DFT results

r2SCAN gives Ca2MgO3 (P-3m1, no. 164) a ΔHf of -3.06 eV atom⁻¹. LDA predicts that InSiP (R3m, no. 160) (remark: doubtful: it includes the strain energy of another functional's geometry) has a ΔHf of -0.09 eV atom⁻¹. WC gives Na2MgCl4 (Cmmm, no. 65) a ΔHf of -1.90 eV atom⁻¹. HSE06 gives PbGe7 (R3, no. 146) (remark: doubtful: it includes the strain energy of another functional's geometry) a ΔHf of 0.24 eV atom⁻¹. r2SCAN predicts that ordered In1.5Ga0.5SSe2 (Cm, no. 8) has a ΔHf of -0.68 eV atom⁻¹. MACE-MPA-0 (machine-learned potential) gives ordered Cd0.5Hg0.5S (Cm, no. 8) a ΔHf of -0.39 eV atom⁻¹. PBEsol gives In4AlBi2Sb3 (P1, no. 1) a ΔHf of -0.02 eV atom⁻¹. r2SCAN predicts that VWO2 (R-3m) has a ΔHf of -1.59 eV atom⁻¹. vdW-DF-cx predicts that TiWMoSi6 (Fmm2, no. 42) (remark: doubtful: it includes the strain energy of another functional's geometry) has a ΔHf of -0.47 eV atom⁻¹. r2SCAN predicts that Ra3SrS4 (Cmmm, no. 65) has a ΔHf of -2.31 eV atom⁻¹. PBEsol predicts that ordered Sc0.5In0.5N (P4/nmm, no. 129) has a ΔHf of -0.96 eV atom⁻¹. LDA gives Ga4SeS3 (Cm) a ΔHf of -0.71 eV atom⁻¹. r2SCAN predicts that LiNbOsSn (F-43m, no. 216) has a ΔHf of -0.37 eV atom⁻¹. r2SCAN gives ordered AlSb0.4As0.6 (Cm, no. 8) a ΔHf of -0.46 eV atom⁻¹. LDA predicts that Fe7Al2 (P-3m1, no. 164) (remark: doubtful: it includes the strain energy of another functional's geometry) has a ΔHf of -0.20 eV atom⁻¹. PET-MAD-S 1.6+D3(BJ) (machine-learned potential) gives YIn2Ga2N5 (Imm2, no. 44) a ΔHf of -0.61 eV atom⁻¹. LDA predicts that ordered InP0.5Sb0.5 (Cm, no. 8) has a ΔHf of -0.12 eV atom⁻¹. PBEsol predicts that SrNbIr2Al (I-4m2, no. 119) has a ΔHf of -0.51 eV atom⁻¹. LDA gives V2NiSi2 (P4/mbm, no. 127) a ΔHf of -0.50 eV atom⁻¹. MS0 predicts that CsNaI2 (P4/nmm) has a ΔHf of -1.60 eV atom⁻¹. r2SCAN predicts that Ba4PO (P2/m, no. 10) has a ΔHf of -1.33 eV atom⁻¹. PBEsol gives CoAgInSe3 (Cm, no. 8) (remark: not the ground state) a ΔHf of -0.19 eV atom⁻¹. WC predicts that MgGeSb2O8 (C2/m, no. 12) (remark: doubtful: it includes the strain energy of another functional's geometry) has a ΔHf of -1.36 eV atom⁻¹. r2SCAN predicts that BeCu2GeTe4 (I-42m, no. 121) has a ΔHf of -0.18 eV atom⁻¹. PET-OMat-S (machine-learned potential) predicts that V4CN3 (Cmm2, no. 35) has a ΔHf of -1.01 eV atom⁻¹. PBEsol gives Zr2CoGe (P2_1/m, no. 11) a ΔHf of -0.66 eV atom⁻¹. GAM gives HfSc3Ti4P4 (I4mm, no. 107) a ΔHf of -0.84 eV atom⁻¹. WC predicts that Sn3Ge3Si2 (Pmm2) (remark: doubtful: it includes the strain energy of another functional's geometry) has a ΔHf of 0.10 eV atom⁻¹. PBEsol+D3 gives I4Br3F (Imm2, no. 44) (remark: doubtful: it relaxed to a cell whose proportions differ from the given one's by over 8%) a ΔHf of -0.89 eV atom⁻¹. HSE06 predicts that TaCo4Al5 (P4/mmm) (remark: doubtful: it includes the strain energy of another functional's geometry) has a ΔHf of -0.42 eV atom⁻¹. rMS-RPBEl predicts that FeMg2 (Cmcm, no. 63) (remark: doubtful: it includes the strain energy of another functional's geometry) has a ΔHf of 0.21 eV atom⁻¹. SOGGA11 gives Sr3W2O9 (R-3m) (remark: doubtful: it includes the strain energy of another functional's geometry) a ΔHf of -2.25 eV atom⁻¹.